DFT results

crystal	functional	remark	thermodynamic energy threshold E_thr at 0 K [eV]
gas-phase dissociative electron attachment e⁻ + Zr(iPr)(OMe)3 → Zr(iPr)(OMe)2⁻ + OCH3	PBE0-D3(BJ)//ωB97X-D3(BJ)	not checked against measurements	4.65